Within DFT (r2SCAN), the (100) face of B2 MgAg (space group Pm-3m, no. 221) (terminated by a half-occupied layer of Ag, with Mg beneath) is found to have a change in distance of the outermost Ag atoms from the slab midplane on relaxation of -0.16 Å. The (100) face of cubic indium aluminum antimonide (InAl3Sb4) (space group P-43m, no. 215) (terminated by a half-occupied layer of InAl, with 2 Sb beneath) was studied in r2SCAN+rVV10, where its change in distance of the outermost In atoms from the slab midplane on relaxation equals -0.22 Å and its change in distance of the outermost Al atoms from the slab midplane on relaxation equals -2.42 Å. The (010) face of orthorhombic SrNi2Fe(PO4)3 (space group Imma, no. 74) (terminated by a half-occupied layer of O, with a half-occupied layer of SrPO2, a half-occupied layer of O and NiO2 beneath) was studied in r2SCAN+U, where its change in distance of the outermost O atoms from the slab midplane on relaxation equals -0.17 Å. The (110) face of cubic intermetallic Y12Ni6Sn (space group Im-3, no. 204) (terminated by a half-occupied layer of Sn, with YNi beneath) was studied in DFT (r2SCAN), where its change in distance of the outermost Sn atoms from the slab midplane on relaxation equals -0.36 Å. The (210) surface of ScPtGa (space group Pnma) (ending in Pt over Sc) was studied in DFT (r2SCAN), where its change in distance of the outermost Pt atoms from the slab midplane on relaxation equals -0.28 Å. The (11-20) surface of MoAl5 (space group P6322) (ending in 3 Al over Mo2Al4) was studied in DFT (r2SCAN), where its change in distance of the outermost Al atoms from the slab midplane on relaxation equals -0.03 Å. Within DFT (r2SCAN), the (001) surface of CdZn4Se5 (space group I-4m2) (ending in half a plane of Cd over Se) is found to have a change in distance of the outermost Cd atoms from the slab midplane on relaxation of -1.26 Å. Within DFT (r2SCAN), the (311) face of cubic CmPt2 (space group Fd-3m, no. 227) (terminated by a half-occupied layer of Pt, with Cm beneath) is found to have a change in distance of the outermost Pt atoms from the slab midplane on relaxation of -0.42 Å. Within DFT (r2SCAN), the (101) surface of stannite Cu2CdSnSe4 (space group I-42m) (ending in half a plane of Cd over Se) is found to have a change in distance of the outermost Cd atoms from the slab midplane on relaxation of -1.32 Å. Within DFT (r2SCAN), the (010) surface of Sc6Te2Se (space group C2/m) (ending in Sc6Te2Se over Sc6Te2Se) is found to have a change in distance of the outermost Te atoms from the slab midplane on relaxation of 0.11 Å and a change in distance of the outermost Se atoms from the slab midplane on relaxation of 0.20 Å. Within DFT (r2SCAN), the (111) face of L12 Ni3Pt (Ni3Pt-terminated, with Ni3Pt beneath) is found to have a change in distance of the outermost Pt atoms from the slab midplane on relaxation of 0.01 Å and a change in distance of the outermost Ni atoms from the slab midplane on relaxation of -0.03 Å. Within DFT (r2SCAN), the (100) surface of BaLu2O4 (space group Pnma) (ending in half a plane of Ba over O) is found to have a change in distance of the outermost Ba atoms from the slab midplane on relaxation of -0.07 Å. Within r2SCAN+rVV10, the (110) surface of La5ZnTe4 (space group I4/m) (ending in LaTe over Te) is found to have a change in distance of the outermost La atoms from the slab midplane on relaxation of -0.23 Å and a change in distance of the outermost Te atoms from the slab midplane on relaxation of 0.14 Å. The (111) surface of YMgAu2 (space group Fm-3m) (ending in half a plane of Mg over Au) was studied in DFT (r2SCAN), where its change in distance of the outermost Mg atoms from the slab midplane on relaxation equals -0.24 Å. The (100) surface of tetragonal MnFeAs (space group P4/nmm) (ending in half a plane of MnFeAs over MnFeAs) was studied in DFT (r2SCAN), where its change in distance of the outermost Mn atoms from the slab midplane on relaxation equals -0.43 Å, its change in distance of the outermost Fe atoms from the slab midplane on relaxation equals -0.47 Å and its change in distance of the outermost As atoms from the slab midplane on relaxation equals 0.02 Å. Within DFT (r2SCAN), the (110) face of tetragonal cesium magnesium hydride (Cs3MgH5) (space group I4/mcm, no. 140) (terminated by a half-occupied layer of Cs2H2, with Cs beneath) is found to have a change in distance of the outermost Cs atoms from the slab midplane on relaxation of -0.25 Å and a change in distance of the outermost H atoms from the slab midplane on relaxation of 0.02 Å. Within DFT (r2SCAN), the (10-11) surface of hexagonal-diamond Ge (space group P63/mmc) (ending in Ge over Ge and Ge) is found to have a change in distance of the outermost Ge atoms from the slab midplane on relaxation of -0.36 Å. The (31-2) face of monoclinic mercury cadmium oxide (HgCd4O5) (space group C2/m, no. 12) (HgCd4O5-terminated, with HgCd4O5 beneath) was studied in DFT (r2SCAN), where its change in distance of the outermost Cd atoms from the slab midplane on relaxation equals -0.01 Å. The (010) surface of BeGeAsP (space group Cc) (ending in GeAs over BeP) was studied in DFT (r2SCAN), where its change in distance of the outermost Ge atoms from the slab midplane on relaxation equals -0.40 Å and its change in distance of the outermost As atoms from the slab midplane on relaxation equals 0.11 Å. The (001) surface of KNd2CuS4 (space group Cmcm) (ending in half a plane of KCuS over S) was studied in DFT (r2SCAN), where its change in distance of the outermost Cu atoms from the slab midplane on relaxation equals -0.26 Å, its change in distance of the outermost S atoms from the slab midplane on relaxation equals 0.07 Å and its change in distance of the outermost K atoms from the slab midplane on relaxation equals -0.38 Å. Within DFT (r2SCAN), the (11-2) surface of α-Zn3(PO4)2 (space group C2/c) (ending in Zn over ZnO2) is found to have a change in distance of the outermost Zn atoms from the slab midplane on relaxation of -0.60 Å. The (010) face of monoclinic intermetallic Y4Co4Ga (space group C2/m, no. 12) (Y4Co4Ga-terminated, with Y4Co4Ga beneath) was studied in DFT (r2SCAN), where its change in distance of the outermost Y atoms from the slab midplane on relaxation equals 0.02 Å and its change in distance of the outermost Ga atoms from the slab midplane on relaxation equals 0.06 Å. Within DFT (r2SCAN), the (100) face of orthorhombic intermetallic Ca3Zn3Al (space group Cmcm, no. 63) (Ca3Zn3Al-terminated, with Ca3Zn3Al beneath) is found to have a change in distance of the outermost Ca atoms from the slab midplane on relaxation of 0.15 Å, a change in distance of the outermost Zn atoms from the slab midplane on relaxation of -0.01 Å and a change in distance of the outermost Al atoms from the slab midplane on relaxation of 0.03 Å. Within DFT (r2SCAN), the (111) surface of Sm3Tl5 (space group Cmcm) (ending in Sm over Sm and 2 Tl) is found to have a change in distance of the outermost Sm atoms from the slab midplane on relaxation of -0.29 Å. Within DFT (r2SCAN), the (110) face of monoclinic calcium zirconium oxide (Ca2Zr3O8) (space group C2/m, no. 12) (O-terminated, with O and Ca beneath) is found to have a change in distance of the outermost O atoms from the slab midplane on relaxation of -0.10 Å. Within r2SCAN+U, the (0001) face of rhombohedral zinc cobalt fluoride (ZnCoF6) (space group R-3, no. 148) (terminated by a half-occupied layer of Zn, with 3 F beneath) is found to have a change in distance of the outermost Zn atoms from the slab midplane on relaxation of -1.83 Å. The (0001) face of rhombohedral thallium praseodymium telluride (TlPrTe2) (space group R-3m, no. 166) (terminated by a half-occupied layer of Tl, with Te beneath) was studied in r2SCAN+rVV10, where its change in distance of the outermost Tl atoms from the slab midplane on relaxation equals -0.38 Å. Within r2SCAN+rVV10, the (001) face of monoclinic lithium tetrabromogallate (LiGaBr4) (space group P21/c, no. 14) (Br-terminated, with Br and Li beneath) is found to have a change in distance of the outermost Br atoms from the slab midplane on relaxation of 0.09 Å. Within r2SCAN+rVV10, the (11-20) face of rhombohedral CdGa4Sb4Se (space group R3m, no. 160) (CdGa4Sb4Se-terminated, with CdGa4Sb4Se beneath) is found to have a change in distance of the outermost Cd atoms from the slab midplane on relaxation of -0.52 Å, a change in distance of the outermost Sb atoms from the slab midplane on relaxation of 0.29 Å, a change in distance of the outermost Ga atoms from the slab midplane on relaxation of -0.50 Å and a change in distance of the outermost Se atoms from the slab midplane on relaxation of 0.12 Å. Within r2SCAN+U, the (001) face of orthorhombic strontium calcium chromium fluoride (SrCaCrF7) (space group Pnma, no. 62) (Ca-terminated, with 2 F beneath) is found to have a change in distance of the outermost Ca atoms from the slab midplane on relaxation of -0.34 Å. Within DFT (r2SCAN), the (10-10) surface of Zr6FeSb2 (space group P-62m) (ending in Zr over Sb) is found to have a change in distance of the outermost Zr atoms from the slab midplane on relaxation of -0.35 Å. Within DFT (r2SCAN), the (20-1) face of monoclinic barium nickel germanide (Ba2Ni5Ge4) (space group C2/m, no. 12) (Ni-terminated, with Ba beneath) is found to have a change in distance of the outermost Ni atoms from the slab midplane on relaxation of -0.23 Å.